First-principles data

DD-PBE0 predicts that a Zr_Pt center in Sn₃PtS₃Se₅ (space group P3m1) (sublattice concentration 1/4) has a calculated widest DOS gap near the Fermi level EF of 1.090 eV and a calculated electronic gap between occupied and empty levels of 1.090 eV. DFT-PBEsol gives a V_In× center in AuAg₅In₂ (space group Pbam) (32-site supercell) a DOS within ~0.4 eV of EF of 0.290 states/eV per atom. MACE-MPA-0+D3(BJ) (machine-learned potential) gives Cs₄BiSbO₅ (space group Cm) an average volume per atom of 28 Å³ per atom. DFT-HSE06 gives a (100) slab of CaHfV₂O₈ (space group I4̄m2) (3.5 Å thick) an E_vac − E_VBM of 8.2 eV. vdW-DF gives a (001) slab of barium metatitanate (space group P2₁/m) (6.3 Å thick) an electron affinity χ of 1.0 eV. In the lab, BaTiO3 (P4mm) shows an electron affinity of 3.82 eV. MACE-MPA-0 (machine-learned potential) gives a Hf_Zr center (site 1 of 2) in Zr₃Ir₂NiZn₂Ga (space group Cm) (sublattice concentration 1/9) a substitutional energy of -0.1 eV. DFT-r2SCAN gives a Cl_S center (site 1 of 3) in a sheet of InAlS₃ (sublattice concentration 1/24) a calculated widest DOS gap near the Fermi level EF of 2.462 eV and a calculated electronic gap between occupied and empty levels of 0.000 eV. DFT-r2SCAN gives a neutral B interstitial in Ba2PtInO6 (space group Fm-3m) (30-atom cell, from the pure elements) a formation enthalpy of -1.0 eV.